Q: What does DFT-LDA give for BeZnS2 [P3m1, #156] (uniaxial strain ∥ [1-100]: -1%)?
A: The calculated min. direct gap is 2.947 eV.

Q: What does GGA-PBEsol give for ScYPtGa [Amm2, #38]?
A: The atomic volume is 20.4 Å3/atom.

Task: estimate the PBEsol+D3(BJ) result for MgGaP [P4/nmm, #129].
Answer: density of states within about 0.2 eV of the Fermi energy 0.372 states/eV per atom

Task: estimate the DFT-LDA result for Li2BaSrP2 [Imm2, #44].
Answer: E_form -1.00 eV per atom